First-principles data

crystal  symmetry  system  theory  shortest O-Si distance [Å]  shortest O-Ni distance [Å]  distance of O from the nearest ideal Si site [Å]  length of O's hop [Å]
NiSi  Pnma  interstitial O (O_i) diffusion, highest TS for [010] diffusion, O coordination: 2 Si + 2 Ni  DFT (r2SCAN)  1.65  2.11  1.32  0.91